Calculated properties

transition-state theory on optB88-vdW//r2SCAN+rVV10 predicts that tricarbonyl(trimethylenemethane)ruthenium adsorbed on Si(100)-(2×1):H with one H per dimer atom (1.18 nm² slab cell, gas phase at 10 Pa) (remark: not checked against measurements) has a log10(θ) at adsorption-desorption equilibrium for the intact molecule, 250 °C, reactions ignored of -8.8.
B2GP-PLYP-D3(BJ)//ωB97X-D3(BJ) predicts that dissociative electron attachment to gas-phase CH<sub>2</sub>FCF<sub>2</sub> yielding C<sub>2</sub>HF<sub>3</sub>⁻ + H (parent molecule: 1,1,2-trifluoroethyl radical) (remark: not checked against measurements) has a 0 K thermochemical limit for the reaction of 2.46 eV.
r2SCAN+rVV10 gives Al<sub>0.83</sub>Sc<sub>0.17</sub>N with 8.33% cation-site Gd doping in the layered-hexagonal (h-BN-type) phase, layers held planar (zero external stress, random alloy modelled by one Al<sub>36</sub>Sc<sub>8</sub>Gd<sub>4</sub>N<sub>48</sub> SQS) a Q<sub>Bader</sub>(Al), mean of 2.51 e, a Q<sub>Bader</sub>(Gd), mean of 1.84 e, a Q<sub>Bader</sub>(Sc), mean of 1.88 e and a Q<sub>Bader</sub>(N), mean of -2.35 e.
HSE06 + Boltzmann transport with a constant relaxation time gives NiSbSe in P213 (r2SCAN structure) (remark: the same calculation in r2SCAN missed its lab check on Hall coefficients for a constant mean free path; the mean Hall coefficient's sign depends on the scattering that is assumed) a weak-field ordinary Hall coefficient at 295 K of -5.96 ×10⁻¹⁰ m³/C.
r2SCAN+rVV10 predicts that a Cl atom (bonded to Zr, and to Hf of the surface; Cl-Zr 2.57 Å, Cl-surface Hf 2.62 Å) of intact adsorbed ZrCl4 on amorphous HfO2 with 6.7 OH per nm² (coverage 0.84 per nm²) (remark: one small patch, and a learned potential made the glass; a bond of the surface opens) has a height h above the top non-H atom of the adsorbate-free slab of -0.7 Å.
LC-ωPBE-D3(BJ)/SMD//B3LYP-D4 with no outer waters predicts that the aqueous conversion of [Nb(C4H4O6)(OH)3(H2O)] (distorted octahedral, singlet, ligand bound by 1 alcohol O and 1 carboxyl O, protonated at alcohol O and carboxyl O) to [NbO(C4H5O6)(OH)2(H2O)] (octahedral, singlet, ligand bound by 1 alcohol O and 1 carboxyl O, protonated at alcohol O and carboxyl O ×2) (balanced by liquid water; ligand, in any protonation state: L-tartrate) (remark: not checked against measurements) has a standard free energy change ΔG° at 25 °C of 15.8 kJ/mol.
a collision-limit estimate on CCSD(T)//PBE0-D3(BJ) gives the gas-phase reaction Rh(allyl)(chd) → Rh(allyl) + chd (chd: 1,3-cyclohexadiene) (remark: not checked against measurements) an upper limit of log10 k∞ (k∞ in s⁻¹) at 200 °C of -7.9, an upper limit of log10 k∞ (k∞ in s⁻¹) at 300 °C of -3.1 and an upper limit of log10 k∞ (k∞ in s⁻¹) at 400 °C of 0.3.
rev-vdW-DF2 with HSE06 band edges predicts that Na in an interstitial position (Na<sub>i</sub>) in alpha-germanium(II) telluride in R3m (μ<sub>i</sub> = μ<sub>i</sub>(pure element) for every species) (remark: a lower state may be missing; not checked against measurements) has a midgap formation energy of 0.59 eV and a preferred defect charge q with the electron chemical potential at mid-gap of 1 e.
DFT-PBEsol predicts that rutile-type TiO<sub>2</sub> with 1 substitutional Ca on the Ti sublattice and 2 interstitial H per 8-formula-unit cell (space group Cm, lowest-energy configuration sampled, fully relaxed at zero pressure, a ≤ b in the parent rutile frame) (remark: the same calculation in r2SCAN+rVV10 missed its lab check; undoped rutile TiO2 comes out much too soft) has a soft-mode frequency (E ∥ a) of 152 cm⁻¹, a frequency of the b-polarised soft phonon of 152 cm⁻¹, a soft-mode wavenumber along c of 101 cm⁻¹, a relative contribution of the soft mode to the lattice dielectric constant along a of 0.12, a fraction of the b-axis ionic permittivity due to the soft mode of 0.17 and a ratio of the soft-mode dielectric strength to the ionic permittivity along c of 0.16.
DFT (r2SCAN) gives O at the Se position (O<sub>Se</sub>) in 2H-tungsten(IV) selenide (polytype 2H, measured unit-cell dimensions, charge q = 0) a q<sub>Bader</sub>(W) averaged over 3 atoms 2.1 Å from the defect center of 1.28 e, a Se Bader charge (one atom, 2.8 Å from the defect center) of -0.53 e, a q<sub>Bader</sub>(Se) averaged over 6 atoms 3.3 Å from the defect center of -0.55 e, a q<sub>Bader</sub>(W) averaged over 3 atoms 3.9 Å from the defect center of 1.10 e and a q<sub>Bader</sub>(Se) averaged over 5 atoms 4.2 Å from the defect center of -0.55 e.
rev-vdW-DF2 predicts that splitting of chemisorbed AlH<sub>2</sub>I into adsorbed AlHI and a hydrogen adatom on Al-terminated θ-CuAl<sub>2</sub>(001) (remark: this method missed its lab check) has an E<sub>TS</sub> − E<sub>IS</sub>, with the adsorbed reactant as initial state of 0.42 eV and a transition-state energy relative to the gas-phase reactant of -1.50 eV.
LAK on r2SCAN geometries gives a Ga atom (bonded to 4 O; 3.29 Å from the defect) at an O vacancy (charge +2; the missing O was bonded to 1 In and 2 Zn; nearest metals In at 2.1 Å, Zn at 2.3 Å, Zn at 3.0 Å, Ga at 3.3 Å and Zn at 3.4 Å) in amorphous In-Ga-Zn oxide (In:Ga:Zn = 1:3:6) (remark: such values missed their lab check; a learned potential made the glass) a ⁷¹Ga quadrupolar coupling constant C_Q of -13.8 MHz.
detailed balance with unit sticking on r2SCAN+rVV10//rev-vdW-DF2 gives Al(CH3)2Br adsorbed on Al-terminated Al3Ta(110) (remark: the same calculation in rev-vdW-DF2 missed its lab check on binding energies) a log10 of the desorption rate constant in s⁻¹ at 200 °C of 0.3, a log10 of the desorption rate constant in s⁻¹ at 300 °C of 3.4 and a log10 of the desorption rate constant in s⁻¹ at 400 °C of 5.5.
ωB97M-V/SMD//B3LYP-D4 predicts that the aqueous cleavage of the Si-Si bond of SiH2-SiH2 in the ring SiH2(SiH2)4 (a cluster model of amorphous silicon) by F⁻ (3 additional explicit H₂O, etchant at 1 mol L⁻¹, associative reaction path) (remark: this method missed its lab check) has a G<sub>rel</sub> of the product complex (25 °C, reference: infinitely separated reactants) of -40.6 kJ/mol.
scalar-relativistic Hartree-Fock gives the Mn + Mn system (two neutral atoms in free space) (lowest potential curve found, separated-atom asymptote set to zero) (remark: not checked against measurements) an interatomic potential at 0.5 Å of 1081.1 eV, an interatomic potential at 0.6 Å of 543.0 eV, an interatomic potential at 0.7 Å of 292.8 eV, an interatomic potential at 0.8 Å of 170.2 eV, an interatomic potential at 0.9 Å of 103.9 eV and an interatomic potential at 1 Å of 66.45 eV.
r2SCAN + Boltzmann transport with a constant relaxation time gives EuGe2-type calcium disilicide (crystal structure from r2SCAN) (remark: this method missed its lab check on Hall coefficients for a constant mean free path; the mean Hall coefficient's sign depends on the scattering that is assumed) a weak-field ordinary Hall coefficient at 295 K with the magnetic field along the a axis of 0.063 ×10⁻¹⁰ m³/C, a 295 K low-field ordinary Hall coefficient (B along c, electrons negative, holes positive) of -9.89 ×10⁻¹⁰ m³/C and a 295 K ordinary Hall coeff. (low field, avg. over directions, − for electrons, + for holes) of -3.25 ×10⁻¹⁰ m³/C.
optB88-vdW//rev-vdW-DF2 gives Co(PF<sub>2</sub>)(PF<sub>3</sub>)<sub>2</sub>* dissociation into Co(PF<sub>3</sub>)<sub>2</sub>* and PF<sub>2</sub>* on the Al/Co-terminated CoAl(110) surface (remark: this method puts whole depositions too far uphill; the program warned about an electronic state) a reaction energy for separately adsorbed reactants and products of 0.02 eV.
rev-vdW-DF2 gives SiI<sub>3</sub>* dissociation to SiI<sub>2</sub>* and I* on the Co/Si-terminated CoSi(100) surface at a preadsorbed O coverage of 7.7 nm⁻² (in-plane cell area 1.17 nm²) (remark: this method missed its lab check on clean surfaces' barriers; the surface itself rearranges; the layer rearranges into a lower form than its reference; the layer rearranges into a higher form than its reference, and a lower one may exist; the layer has a lower arrangement that the search missed; the saddle has no imaginary mode on a rigid slab) a reverse reaction barrier with respect to separately adsorbed products of 0.81 eV.
r2SCAN+rVV10//rev-vdW-DF2 gives SiI(ads) on NiSi(111) with Ni/Si termination (remark: the same calculation in rev-vdW-DF2 missed its lab check) a formation energy taking SiH<sub>4</sub>(g), HI(g) and H<sub>2</sub>(g) as reference states of -2.19 eV.
r2SCAN-D4//ωB97X-D3(BJ) gives the gas-phase ion-pair formation e⁻ + TeCl(SH) → TeCl⁺ + SH⁻ + e⁻ (remark: not checked against measurements) a 0 K thermochemical limit for the reaction of 8.81 eV.
r2SCAN+rVV10 predicts that the band of the scissor of CH2 bonded to C and N (mixed with the antisymmetric deformation of CH3 bonded to N; antisymmetric deformation of CH3 bonded to C; the lower in wavenumber of 2 such; one mode per cell) at the reacting site after the step Hf(NEtMe)4 → Hf(NEtMe)3* + NEtMe* on bare α-quartz SiO2(0001), closed by siloxane bridges (1.4 nm² cell) (remark: the product may have lower forms) has a contrib. of named motion to band of 51 %.
LAK on r2SCAN geometries gives a Zn atom (bonded to 3 O and 1 H; to 4 O without the defect; 1.78 Å from the defect) at an O vacancy holding one H (charge -1; as H on metal; the missing O was bonded to 2 In and 2 Zn; nearest metals Zn at 1.8 Å, Zn at 1.9 Å, In at 2.1 Å, In at 2.5 Å and Zn at 3.6 Å) in a-InGaZnO (In:Ga:Zn = 4:2:3) (remark: such values missed their lab check; a learned potential made the glass; it may ionize in a larger cell; metals trap two of the electrons, and in HSE06 such forms are almost never as stable as charge +1) a C_Q(⁶⁷Zn) of 21.8 MHz.
hybrid DFT (HSE06) predicts that Ge on B's site in zinc-blende BP in F-43m (charge +1) (remark: from a small supercell, whose images affect the defect strongly) has an onsite force constant Φ<sub>ii</sub> of the germanium atom along any direction of 23.8 eV/Å².
DFT (r2SCAN) predicts that interstitial H (H<sub>i</sub>) diffusion in zirconium boride in P6/mmm (remark: not checked against measurements) has a migration barrier for 3D diffusion without ZPE correction of 1.13 eV and a migration energy for three-dimensional diffusion including zero-point energy of 1.08 eV.
PBE0-D3(BJ)/SMD//B3LYP-D4 with 12 explicit outer waters predicts that the aqueous equilibrium [Au(H2O)2]⁺ + Cl⁻ ⇌ [AuCl(H2O)] + H2O (remark: the same calculation in ωB97M-V/SMD missed its lab check; the method's mean absolute error on like measurements is 2.2 log units) has a log₁₀ K<sub>bind</sub> (25 °C) of 7.2.
RPBE predicts that migration of Ge atoms along the symmetric Σ7 [-111] tilt grain boundary on the (321) plane in fcc Au (remark: the same calculation in r2SCAN missed its lab check) has an E<sub>seg</sub> relative to the most stable bulk Au site (negative = bound) of -0.43 eV.
RPBE//rev-vdW-DF2 predicts that Al(CH<sub>2</sub>CHCH<sub>2</sub>)(CH<sub>3</sub>)<sub>2</sub>* dissociation into Al(CH<sub>2</sub>CHCH<sub>2</sub>)(CH<sub>3</sub>)* and CH<sub>3</sub>* on the Al/Ir-terminated IrAl(110) surface (remark: this method puts whole depositions too far uphill) has a reaction energy for separately adsorbed reactants and products of -0.27 eV.
ωB97X-D3(BJ) gives gaseous TeHF (name: fluorohydridotellurium) a q<sub>Hirshfeld</sub>(Te) of 0.22 e, a q<sub>Hirshfeld</sub>(H) of 0.01 e and a q<sub>Hirshfeld</sub>(F) of -0.23 e.
RPBE//r2SCAN+rVV10 gives the reaction Mg* + PMe3(g) → Mg(PMe3)* at a top Mg atom (originally bonded to 5 F) on MgF<sub>2</sub>(110) surface (surface area of 1.58 nm² per cell) (remark: not checked against measurements) a reaction energy of the ligand's uptake of -0.44 eV.
r2SCAN+rVV10 on r2SCAN geometries gives a single interstitial Ag atom in a-As<sub>2</sub>Se<sub>3</sub> (in charge state -1, E<sub>F</sub> = (E<sub>VBM</sub> + E<sub>CBM</sub>)/2, averaged over the most favourable site per cell) (remark: not checked against measurements; a learned potential made the glass; the guest binds to a flaw of the glass in some cells) a solution energy with bulk silver as the reference state of -0.12 eV and a solution energy referenced to the isolated Ag atom of -3.30 eV.
rev-vdW-DF2 gives the reaction COH* → OH* + C* on Sc/Si-terminated ScSi(010) (axes c < a < b) (remark: this method missed its lab check; the program warned about an electronic state; no saddle, as the path falls straight to the products) an energy barrier of the proposed pathway from the adsorbed reactant of 0.00 eV.
HSE06-D3(BJ)//r2SCAN+rVV10 predicts that the etch step (*Ge)(*GeH)2GeH + HF(g) + H2O(g) → (*Ge)(*GeH)2GeF + H2(g) + H2O(g) (HF replacing H, with H2O as the proton's relay) on H-terminated Ge(110) (one H per surface Ge atom) (simulation cell of 1.36 nm²) (remark: its k-points omit Γ, so the gap may be too wide) has a theoretical band gap of the thin slab before the reaction step, including surface states of 2.47 eV, a vacuum-referenced highest occupied eigenvalue of the slab prior to the step of -5.13 eV, a lowest unoccupied level of the slab relative to the vacuum level before reaction of -2.66 eV, a theoretical electronic gap of the thin slab model at the TS geometry, counting surface states of 2.31 eV, a theoretical thin-slab band gap including surface states after the reaction step and removal of any gaseous product of 2.47 eV and an E<sub>HOMO</sub> − E<sub>vac</sub> of the slab (after the step, any gaseous product desorbed) of -5.36 eV.